Computed values

Crystal  Space group  Functional  dNN(La–Au) [Å]  dNN(Ca–Au) [Å]
AuLaCa  I4mm  r2SCAN  3.16  3.17